Simulation summary

With DFT (r2SCAN), we obtain for amorphous Ge21Sn15Se64 (remark: a learned potential made the glass) a static dielectric constant of 13.4. Calculations on Ge–Te–Se glass (42 at.% Ge, 38 at.% Te and 20 at.% Se) with r²SCAN with HSE06's shift (remark: a learned potential made the glass; this method failed a lab check: Tauc gap, between like materials) yield a calculated Tauc gap of 0.606 eV. With DFT (r2SCAN), we obtain for SnZnGaOx glass (Sn:Zn:Ga = 39:39:22) (remark: a learned potential made the glass) a static dielectric constant of 14.7. With DFT (r2SCAN), we obtain for AlHfTiOx glass (Al:Hf:Ti = 43:29:28) (remark: a learned potential made the glass) a static dielectric constant of 17.6. Calculations on AlHfSiOx glass (Al:Hf:Si = 47:35:18) with DFT (r2SCAN) (remark: a learned potential made the glass) yield a static dielectric constant of 11.1. With DFT (r2SCAN), we obtain for amorphous Ta59Al18Zr18Ba5 oxide (remark: a learned potential made the glass) a static dielectric constant of 17.5. Calculations on Ge–Si–Sb–Te glass (11 at.% Ge, 6 at.% Si, 17 at.% Sb and 66 at.% Te) with r²SCAN with HSE06's shift (remark: a learned potential made the glass; this method failed a lab check: Tauc gap, between like materials) yield a calculated Tauc gap of 0.733 eV. Calculations on Hf-Al-O-N glass (cation ratio Hf:Al = 81:19, N/(N+O) = 0.27) with r²SCAN+rVV10 (remark: a learned potential made the glass) yield a density of 8.914 g/cm³, a Young's modulus of 171 GPa, a mean coordination of the cations of 5.83, a mean bond length of 2.084 Å and a formation energy of -3.05 eV/atom.